DFT results

surface reaction CH2CCHC(ads) + O(ads) → CHCCHC(ads) + OH(ads) on Ru(0001)
functional: harmonic transition-state theory on r2SCAN+rVV10//rev-vdW-DF2
remark: the same calculation in rev-vdW-DF2 missed its lab check on barriers
log10 of the forward reaction rate per site in s⁻¹ at unit coverages and 200 °C: -2.4
log10 of the forward reaction rate per site in s⁻¹ at unit coverages and 300 °C: 0.4
log10 of the forward reaction rate per site in s⁻¹ at unit coverages and 400 °C: 2.3
log10 k_b (s⁻¹ per site, unit coverages) at 300 °C: 3.5

reaction Mo(CH2CHCH2)Cp(CO)2* + O* → Mo(CH2CHCH2)(CO)2* + cyclo[CH(O)CHCHCHCH]* on Mo(110)
functional: harmonic transition-state theory on optB88-vdW//rev-vdW-DF2
remark: the same calculation in rev-vdW-DF2 missed its lab check on barriers; the saddle is only one stage's, and another may be higher; DFT didn't follow the whole path
log10 of the forward reaction rate per site in s⁻¹ at unit coverages and 200 °C: -23.1
log10 of the forward reaction rate per site in s⁻¹ at unit coverages and 300 °C: -16.9
log10 of the forward reaction rate per site in s⁻¹ at unit coverages and 400 °C: -12.5
log10 k_b (s⁻¹ per site, unit coverages) at 300 °C: -6.6